Simulation summary

When a neutral Si atom on C's site in H-covered diamond(001)-2×1 (1.01 nm² cell) is calculated with RPBE//r2SCAN+rVV10 (remark: r2SCAN+rVV10 missed its lab check), the segregation energy from the ninth atomic layer to the sixth atomic layer (negative if favourable) is -0.03 eV.